Computed values

## hexagonal TiIrGa (space group P63/mmc, #194)
r2SCAN meta-GGA results
calculated density: 11.65 g/cm^3
mean NN distance: 2.572 Å
unit-cell edge length a: 4.376 Å
unit-cell edge length c: 5.327 Å
average of the 11 shortest interatomic distances from the Ir site: 2.731 Å

## rhombohedral Sr3Bi2Te6 (space group R-3m, #166)
HSE06+D3 results
calculated density: 6.084 g/cm^3
mean NN distance: 3.215 Å
unit-cell edge length a: 4.562 Å
unit-cell edge length c: 65.71 Å
first-shell ⟨d⟩ at the Te site: 3.253 Å

## orthorhombic Zr2PdPtGe2 (space group Pmc21, #26)
DFT (PBEsol) results
calculated density: 10.40 g/cm^3
mean NN distance: 2.602 Å
unit-cell edge length a: 3.949 Å
b-axis lattice constant: 7.671 Å
unit-cell edge length c: 6.634 Å
average of the 15 shortest interatomic distances from the Zr site: 3.083 Å

## orthorhombic Mn3NP (space group Cmcm, #63), alternating spin-up and spin-down (100) planes
r2SCAN meta-GGA results
calculated density: 5.773 g/cm^3
mean NN distance: 2.119 Å

## cubic HfSiO4 (hafnium silicate) (space group F-43m, #216), uniaxial strain ε = -1.2% along [110]
r2SCAN meta-GGA results
calculated density: 3.271 g/cm^3
mean NN distance: 1.669 Å
d_min(Hf–first shell): 1.926 Å
maximum first-shell bond length around hafnium: 1.933 Å
⟨ε_⊥⟩: 0.475 %
lab value: unstrained HfSiO4 (zircon type (hafnon), I41/amd): density = 6.97 g/cm³ (synthetic)

## body-centered cubic ruthenium
r2SCAN meta-GGA results
calculated density: 12.00 g/cm^3
mean NN distance: 2.629 Å
unit-cell edge length a: 3.035 Å
shortest interatomic distance involving Ru: 2.629 Å
lab value: Ru (hexagonal close packed, P63/mmc): density = 12.2 g/cm³

## cubic Co2MnGa (space group Pm-3m, #221)
r2SCAN meta-GGA results
calculated density: 8.612 g/cm^3
mean NN distance: 2.472 Å
unit-cell edge length a: 5.719 Å

## tetragonal MoGa (space group I41/amd, #141)
DFT (PBEsol) results
calculated density: 9.060 g/cm^3
mean NN distance: 2.518 Å
unit-cell edge length a: 3.558 Å
unit-cell edge length c: 19.19 Å
average of the 9 shortest interatomic distances from the Mo site: 2.782 Å

## monoclinic Sr3Ca3Si10 (space group C2, #5)
r2SCAN meta-GGA results
calculated density: 2.994 g/cm^3
mean NN distance: 2.700 Å
unit-cell edge length a: 7.893 Å
b-axis lattice constant: 9.624 Å
unit-cell edge length c: 9.693 Å
lattice angle β of the conventional cell: 90.06 deg

## LiMgCoPb (space group F-43m)
DFT (PBEsol) results
calculated density: 7.805 g/cm^3
mean NN distance: 2.739 Å
unit-cell edge length a: 6.325 Å
average of the 8 shortest interatomic distances from the Co site: 2.739 Å

## rhombohedral RhCo (space group R-3m, #166)
DFT (PBEsol) results
calculated density: 11.00 g/cm^3
mean NN distance: 2.567 Å
unit-cell edge length a: 2.604 Å
unit-cell edge length c: 12.48 Å
shortest interatomic distance involving Rh: 2.567 Å

## tetragonal Nb2CrN3 (space group I4/mmm, #139)
DFT (PBEsol) results
calculated density: 7.791 g/cm^3
mean NN distance: 2.091 Å
unit-cell edge length a: 3.045 Å
unit-cell edge length c: 12.86 Å
average of the 6 shortest interatomic distances from the Cr site: 2.111 Å

## monoclinic MgTiP2O8 (space group C2/m, #12)
r2SCAN meta-GGA results
calculated density: 3.318 g/cm^3
mean NN distance: 1.593 Å
unit-cell edge length a: 7.861 Å
b-axis lattice constant: 5.226 Å
unit-cell edge length c: 6.389 Å
lattice angle β of the conventional cell: 91.61 deg

## rhombohedral Mg4Rh2IrAu (space group R-3m, #166)
r2SCAN meta-GGA results
calculated density: 9.477 g/cm^3
mean NN distance: 2.660 Å
unit-cell edge length a: 4.412 Å
unit-cell edge length c: 21.58 Å
average of the 8 shortest interatomic distances from the Ir site: 2.669 Å

## tetragonal Ba6Bi3S2 (space group I4/mmm, #139)
r2SCAN meta-GGA results
calculated density: 5.130 g/cm^3
mean NN distance: 3.155 Å
unit-cell edge length a: 5.957 Å
unit-cell edge length c: 27.64 Å
average of the 5 shortest interatomic distances from the S site: 3.001 Å

## triclinic Au5ScS4 (space group P-1, #2)
r2SCAN meta-GGA results
calculated density: 9.100 g/cm^3
mean NN distance: 2.352 Å
unit-cell edge length a: 4.052 Å
b-axis lattice constant: 7.207 Å
unit-cell edge length c: 7.601 Å
average of the 6 shortest interatomic distances from the Sc site: 2.641 Å